Simulation summary

When a Sb dopant on a Se site (site 8 of 9) in VPt₄SSe₉ (No. 156) (1 out of 27) is calculated with r2SCAN+D3(BJ) (remark: doubtful: the cells may differ in a second way, such as a distortion that only some of them made, so their differences needn't come from the stated change), the density of states within about 0.4 eV of the Fermi energy is 0.282 states/eV per atom, the spin polarization P close to the Fermi level is 36.12 %, the net spin magnetisation per cell is 4.115 Bohr magnetons and the maximum spin magnetic moment on a single atom is 1.623 Bohr magnetons. When a Ga dopant on a Si site (5-fold site) in YIrSi₃ (No. 107) (1 out of 15) is calculated with DFT-LDA, the density of states within about 0.4 eV of the Fermi energy is 0.286 states/eV per atom. When Pd₉Au₂Zn (No. 123) is calculated with r2SCAN+D3(BJ)-ATM, the density of states within about 0.4 eV of the Fermi energy is 0.995 states/eV per atom. When a Bi dopant on a Hf site in HfTaSe₂Te₂ (No. 10) (1 out of 4) is calculated with r2SCAN+D3(BJ), the density of states within about 0.4 eV of the Fermi energy is 0.383 states/eV per atom. We ran HSE06 hybrid DFT on Y₄BS₃ (No. 65) and found that its density of states within about 0.4 eV of the Fermi energy is 0.214 states/eV per atom, its Hill-averaged shear modulus G_H is 64.92 GPa, its E_VRH is 157.2 GPa, its max. Γ phonon freq. (computed cell) is 462.5 cm-1, its Poisson's ratio from the Hill-averaged bulk and shear moduli is 0.211 and its polycrystalline longitudinal sound velocity is 6.191 km/s. We ran HSE06 hybrid DFT on WAlO₄ (No. 65) and found that its density of states within about 0.4 eV of the Fermi energy is 0.051 states/eV per atom. When V₈CdIr₇ (No. 12) (distant pair) is calculated with TM, the density of states within about 0.4 eV of the Fermi energy is 0.910 states/eV per atom. When a Pb dopant on a Mo site in B2 MoW (x_Pb = 12.5%) is calculated with r2SCAN meta-GGA, the density of states within about 0.4 eV of the Fermi energy is 0.510 states/eV per atom.